Task: estimate the r²SCAN+rVV10 result for the reaction InMe3 → InMe2* + Me* (dissociative adsorption) on bare monoclinic WO3(001) (1.08 nm² cell) (remark: the saddle covers only a later part of the step).
Answer: R(In-O) in the transition-state geometry, new bond 2.67 Å, R(C-W) in the transition-state geometry, new bond 2.22 Å, d(In–C) at the TS (bond cleaved) 3.01 Å and lower bound on the TS imaginary frequency 26 1/cm